Calculated properties

Fe–Se pair (neutral atoms, isolated), lowest-energy state found, with respect to the isolated atoms by scalar-relativistic CCSD(T) (remark: not checked against measurements) -> interaction energy (0.4 Å apart) 2772.6 eV, interaction energy (0.45 Å apart) 1937.5 eV, interaction energy (0.5 Å apart) 1401.6 eV, interaction energy (0.6 Å apart) 792.5 eV, interaction energy (0.7 Å apart) 469.7 eV, interaction energy (0.8 Å apart) 281.6 eV
an isolated pair of neutral Kr and Rh atoms, lowest electronic state found, relative to the separate atoms by scalar-relativistic MP2 (remark: not checked against measurements) -> interaction energy (1.6 Å apart) 12.05 eV, interaction energy (1.8 Å apart) 4.289 eV, interaction energy (2 Å apart) 1.328 eV, interaction energy (2.2 Å apart) -0.088 eV, interaction energy (2.4 Å apart) -0.402 eV, interaction energy (2.8 Å apart) 0.096 eV